Calculated properties

amorphous SiO$_2$ with an areal OH density of 4.1 groups/nm², reaction O-Si(OEt)3* + H2O → O-Si(OH)(OEt)2* + EtOH (co-reactant's ligand exchange; following O-H* + Si(OEt)4 → O-Si(OEt)3* + EtOH; the grafted Si is bonded to one O of the surface), 1.45 nm² surface cell; r²SCAN+rVV10 (remark: not checked against measurements; one patch of a glass that a learned potential made); reactant adsorption energy (negative if bound) -0.53 eV; energy change on going from the separated reactants to the separated products 0.27 eV; best-site reaction energy including product desorption, from separated reactants to separated products (best of the sites found) 0.05 eV; reaction energy excluding product desorption (separated reactants to adsorbed products) -0.06 eV; product desorption energy 0.32 eV
(112) facet of tetragonal MoSi$_2$, Si-terminated, with adsorbed NH$_2$, surface cell area 1.24 nm²; optB88-vdW//rev-vdW-DF2 (remark: not checked against measurements); E$_f$ per adsorbate at 0.8 nm⁻² (average, referenced to NH$_3$(g) and H$_2$(g)) -1.05 eV
clean Rh(111) surface, surface Rh atom (bonded to 9 Rh, and to O of the adsorbate; 0.1 Å above the adsorbate-free surface's top heavy atom) beside reacted AlMe2(OiPr) (split into C4H10AlO (on Rh) and CH3 (on Rh)), adsorbed at an areal density of 1.01/nm²; r²SCAN+rVV10 (remark: other products may be lower); minimum Rh–Rh bond length 2.67 Å; Rh-Rh bond length (max) 2.75 Å; d(Rh–O_ads) 2.15 Å
amorphous In-Ga-O with In:Ga = 1:1, In atom (bonded to 5 O; 3.45 Å from the defect) at an O vacancy holding one H (charge -1; as H on metal; the missing O was bonded to 1 In and 2 Ga; nearest metals Ga at 1.9 Å, Ga at 2.0 Å, In at 2.2 Å, In at 3.1 Å and Ga at 3.2 Å); r²SCAN (remark: not checked against measurements; a learned potential made the glass; it may ionize in a larger cell; metals trap two of the electrons, and in HSE06 such forms are almost never as stable as charge +1; without the cell's charged background, about 0.2 eV higher per unit of positive charge; with the core hole its sign may differ); ΔE$_B$(In 1s, initial state) with respect to the pristine-film In average 0.73 eV; In 1s BE shift (initial state only, same atom, defective minus pristine) 0.10 eV
an isolated pair of neutral Br and Tl atoms, lowest electronic state found, spin-unrestricted; scalar-relativistic MP2 (remark: unlike r2SCAN's); net number of unpaired spins at a separation of 0.5 Å 2; net number of unpaired spins at a separation of 0.6 Å 0.00; net number of unpaired spins at a separation of 0.7 Å 0.00
a-Al$_2$O$_3$ slab with 7.2 surface OH per nm², reaction [C4H10O3P]* + Mo(CO)6 → [C4H10O3P]Mo(CO)5* + CO at a full inhibitor layer of butylphosphonic acid (bound by BuPO3H2 + OH* → PC4H10O3* + H2O; 5.4 per nm²), 1.11 nm² slab cell, gas phase at 10 Pa; transition-state theory on optB88-vdW//r²SCAN+rVV10 (remark: not checked against measurements; a higher saddle may lie on the way; from a constrained structure, not a true saddle; one patch of a glass that a learned potential made; the constraint may raise the top; the reference layer relaxed to a lower form; the slab has a lower form; with estimated vibrations); activation energy for reaction out of the adsorbed state from the Arrhenius equation at 250 °C 2.33 eV; log10 of the first-order rate constant for reaction of the adsorbed species, in s⁻¹, at 250 °C -10.2; log10 of the reactive sticking probability at 250 °C -21.5
clean Ru(0001) surface, reacted BCl3 (split into BCl2 (on Ru) and Cl (on Ru)), adsorbed at an areal density of 0.99/nm²; r²SCAN on r²SCAN+rVV10 geometries (remark: other products may be lower); WF after adsorption 4.88 eV
Ta_6 cluster adsorbed on a freestanding MoS$_2$ monolayer with a top-side S vacancy concentration of 1/16, no reaction with the surface; r²SCAN+rVV10 (remark: this method missed its lab check; rests on an intact structure that is metastable against reacting with the surface; the flat form isn't level); energy of the heaped or upright form less the flat-lying form -1.76 eV
bare TiN(100), reaction [C6H18NSi2]* + Ru(EtCp)2 → EtCp* + [C6H18NSi2]Ru(EtCp)* (Ru(EtCp)2 = bis(ethylcyclopentadienyl)ruthenium) at a full inhibitor layer of hexamethyldisilazane (bound by SiMe3(NHSiMe3) → Si2C6H18N* + ½ H2; 1.7 per nm²), less one molecule per cell,, 1.78 nm² cell, gas at 10 Pa; transition-state theory on rev-vdW-DF2//r²SCAN+rVV10 (remark: not checked against measurements; from a constrained structure, not a true saddle; its electronic state is in doubt; the final products' energy is unknown; with estimated vibrations); log10 of net reaction events per site per second at 150 °C, disregarding competing reactions -28.0; log10 of net reaction events per site per second at 250 °C, disregarding competing reactions -22.8; log10 of net reaction events per site per second at 350 °C, disregarding competing reactions -19.3
SiCl$_2$ on θ = 0.25 ML O (fcc hollows, 2×2) on Ir(111), molecular adsorbate, areal density 0.98 nm⁻²; r²SCAN+rVV10 (remark: a bond of the surface opens); length of the shortest adsorbate-to-surface Cl-Ir bond 2.46 Å; length of the shortest adsorbate-to-surface Si-Ir bond 2.32 Å; length of the shortest adsorbate-to-surface Si-O bond 1.61 Å; largest adsorption-induced change in Si-Cl bond length 0.110 Å
an extra Rh atom in amorphous TaN, relaxed from the largest voids, mean over sites; r²SCAN (remark: a learned potential made the glass); q$_{Bader}$(Rh) at the lowest-barrier saddle point -0.39 e; Bader volume of Rh at the saddle point of the lowest-barrier hop 17.2 Å³; local magnetic moment of Rh at the transition state of the lowest-barrier jump 0.0 μB; minimum Rh–neighbour separation at the saddle point of the most facile hop 2.08 Å
clean C54-TiSi$_2$(001), surface Ti atom (bonded to 8 Si, and to Cl of the adsorbate; level with the adsorbate-free surface's top heavy atom; one of 2 alike) beside reacted TiCl4 (split into Cl3Ti (on Si and Ti) and Cl (on Ti)), adsorbed at an areal density of 0.64/nm²; r²SCAN ΔSCF on r²SCAN+rVV10 geometries (remark: its lab check passed, but had no case like this; the thin slab distorts; the surface is metastable, as it has a lower form; other products may be lower); Ti 2p3/2 core-level shift with respect to the substrate line 0.72 eV; initial-state part of BE(Ti 2p3/2) − BE(substrate Ti 2p3/2) 1.16 eV; final-state component of the Ti 2p3/2 CLS (referenced to the substrate line) -0.44 eV
Ga_Al in RuAl(110) (Al/Ru-terminated, site depth 2.1 Å); BEEF-vdW on rescaled rev-vdW-DF2 geometries (remark: the same calculation in rev-vdW-DF2 missed its lab check on pure metals); substitutional impurity formation energy (μ_Ga set by gaseous GaH$_3$ minus 3/2 H$_2$, μ_Al by bulk solid Al) -0.59 eV; energy of the impurity at this site relative to the same kind of site 4.2 Å deep (negative means more stable here) 0.02 eV
InGaZnO$_4$ (amorphous, low density, 5.53 g/cm³), O atom (bonded to 2 In and 1 Ga; 3.62 Å from the defect) at interstitial H (charge +1; as a hydroxyl; nearest metals Zn at 2.4 Å, In at 2.6 Å, In at 2.7 Å, Ga at 2.9 Å and In at 3.4 Å); HSE06 on r²SCAN geometries (remark: such values missed their lab check; a learned potential made the glass; includes a lasting rearrangement of the glass); ¹⁷O NMR quadrupolar coupling parameter C_Q 5.32 MHz
gaseous SnMe3(SMe), name: (methanethiolato)trimethyltin; ωB97M-V//ωB97X-D3(BJ) (remark: not checked against measurements; the ion is at best metastable); adiabatic electron affinity EA_ad -0.13 eV; vertical detachment energy (VDE) of the anion 1.34 eV
elementary step AlF$_3$* + * → AlF$_2$* + F* on Mo(321); r²SCAN+rVV10//rev-vdW-DF2 (remark: the same calculation in rev-vdW-DF2 missed its lab check); transition-state energy relative to the adsorbed reactant 0.38 eV; TS energy vs. gas-phase reactant -2.70 eV
tetragonal (P42/nmc) ZrO2 with La on 6.25% of the cation sites and compensating vacancies on 1.56% of the O sites, clamped to the polar phase's (001) plane at -3% biaxial strain, in its own lowest orientation, one quasi-random Zr30La2O63 cell; HSE06 on r²SCAN+rVV10 geometries (remark: not checked against measurements); computed bandgap energy (counting any defect levels) 5.6 eV
Si, Cu$_\text{i}$ defect, most stable configuration of each charge state; DD-r²SCAN; relaxation volume in charge state 0 4.3 Å³; biaxial strain coefficient of the formation energy, (001) plane, tensile strain positive, charge state q = 0 -33 meV/%; dE_f/dε (uniaxial stress ∥ [110], tensile ε > 0, q = 0) -16 meV/%
the gas-phase reaction Zn(Me-amd)2 → Zn(Me-amd) + Me-amd, Me-amd: N,N'-dimethylacetamidinato; CCSD(T)//PBE0-D3(BJ) (remark: not checked against measurements; the program warned about an electronic state); BDE_298 396.6 kJ mol⁻¹
gaseous Pd(hfac)2⁻, doublet, anion of: bis(hexafluoroacetylacetonato)palladium; ωB97X-D3(BJ); Pd–O distance (center to ligand) 2.213 Å; smallest O–Pd–O valence angle 86 deg; largest O–Pd–O bond angle 180 deg
aqueous cleavage of the Ge-O bond of GeH2(GeH3)-OH (a cluster model of germanium) by F⁻, 1 M etchant, 3 more waters treated explicitly, associative channel; LC-ωPBE-D3(BJ)/SMD//B3LYP-D4 (remark: this method missed its lab check; rough, as its top isn't a saddle); overall free-energy barrier ΔG‡ (25 °C, largest climb from the reactants or any earlier minimum) 82.4 kJ mol⁻¹; log10 of the pseudo-first-order Eyring rate constant per bond in s⁻¹ at 25 °C and 1 mol/L etchant -1.6
hcp Zr (10$\bar{1}$1)[1$\bar{2}$10] symmetric tilt grain boundary; r²SCAN (remark: r2SCAN puts another bulk phase lower); maximum interstitial hole radius (hole center to nearest nucleus) 2.26 Å
in-plane N_S + V_S pair in a suspended 2H-WS$_2$ monolayer; rev-vdW-DF2 (remark: a lower bound, as the guest's own compounds aren't counted; not checked against measurements); formation energy of the neutral defect under W-rich conditions, with μ_N referenced to N$_2$ gas 2.02 eV; formation energy of the neutral defect under S-rich conditions, with μ_N referenced to N$_2$ gas 4.51 eV
polar Pca2_1 Hf$_{0.5}$Zr$_{0.5}$O$_2$(001) slab between the (110) faces of two molybdenum electrodes shorted together, 8 cation planes thick, ordered alloy, bcc Mo strained to fit the film, abrupt single-domain model, polarization counted from cubic fluorite, with W in place of all the outermost cations and 1 O added for each outermost cation at its top interface, polarized away from the top interface; r²SCAN+rVV10 (remark: not checked against measurements; the film became distorted at an interface); top-interface n-type SBH change from its stoichiometric value 0.61 eV
SrO/BaO superlattice (rock salt, (111) orientation), alternating slabs of 2 and 1 cation planes, no applied stress, P$\bar{3}$m1, pseudocubic basis (a ≤ b ≤ c), constant-strain value for one domain at 0 K; r²SCAN+rVV10 with PBEsol's Born charges and ε∞ (remark: not checked against measurements); lowest principal static dielectric constant 23.0; intermediate principal value of the static permittivity tensor 24.5; highest principal value of the static permittivity tensor 24.5
β-Si$_3$N$_4$(0001) with 6.0 NH$_2$/nm² and 6.0 NH/nm², band of the N-H stretch of weakly hydrogen-bonded NH bonded to two Si (one mode per cell) at the reacting site after the step N-H* + SiH2I2 → N-SiH2I* + HI, cell area 1.5 nm²; GGA-PBEsol (remark: the product may have lower forms); mean length of the bonds involved in the stretch 1.031 Å
amorphous Al3O3N, reaction Al-O + H2O → Al-OH + H-O of one molecule with one Al-O bond, at one 1.79 Å bond picked as typical, with the attacked Al bonded to 2 O and 2 N, and the leaving O to 3 Al at angles of 89° and 131° to the bond; transition-state theory on r²SCAN+rVV10 (remark: not checked against measurements; a learned potential made the glass; other bonds change too; includes the molecule's move from another atom, where it may react more easily; rough, as the saddle's unstable mode wasn't resolved; the attacked bond doesn't fully break; no tunnelling or back reaction); log10 prefactor (s⁻¹, incl. ZPE term, 25 °C) 13.3; log10 prefactor (s⁻¹, incl. ZPE term, 400 °C) 13.1; log10 prefactor (s⁻¹, incl. ZPE term, 900 °C) 13.0
amorphous In-Zn-O with In:Zn = 1:5, Zn atom (bonded to 4 O; 2.41 Å from the defect) at interstitial H (charge -1; as H on metal; nearest metals Zn at 1.6 Å, Zn at 1.7 Å, Zn at 2.4 Å, Zn at 2.6 Å and Zn at 3.1 Å); r²SCAN (remark: not checked against measurements; a learned potential made the glass; usually not the lowest form at this charge; without the cell's charged background, about 0.2 eV higher per unit of positive charge; with the core hole its sign may differ); ΔE$_B$(Zn 1s, initial state) with respect to the pristine-film Zn average 0.24 eV; Zn 1s BE shift (initial state only, same atom, defective minus pristine) 0.38 eV
product complex of the gas-phase oxygen transfer RhCl(CO) + N2O → RhOCl(CO) + N2, triplet state; PW6B95-D3(BJ)//ωB97X-D3(BJ) (remark: not checked against measurements); relative enthalpy at 298 K (vs. separated reactants) -156.4 kJ mol⁻¹
gas-phase dissociation SiCl2(OtBu)⁺ → SiCl(OtBu) + Cl⁺; ωB97M-V//ωB97X-D3(BJ) (remark: not checked against measurements); D(0 K) 8.77 eV
In$_2$O$_3$ in the amorphous phase, O atom (bonded to 4 In; 2.81 Å from the defect) at an O vacancy (charge 0; the missing O was bonded to 3 In; nearest metals In at 1.7 Å, In at 2.1 Å, In at 2.3 Å, In at 3.3 Å and In at 4.0 Å); HSE06 on r²SCAN geometries (remark: such values missed their lab check; a learned potential made the glass; the structure isn't a minimum in HSE06; it may ionize in a larger cell; the sign means little, as η is near 1); ¹⁷O NMR quadrupolar coupling parameter C_Q -4.23 MHz
As occupying Si sites at the coincidence-lattice interface of tetragonal MoSi$_2$(110) against Ti-terminated TiN(111), substituting on the most compressed Si site, one solute atom per 0.71 nm², matched at 4:9 surface cells, rotated by 0.1°, TiN strained by 0.9% and 0.6%; r²SCAN (remark: not checked against measurements; an idealized interface, with no sites tried inside the TiN); segregation energy relative to a substitutional site in bulk MoSi$_2$ (negative = favorable segregation) -0.36 eV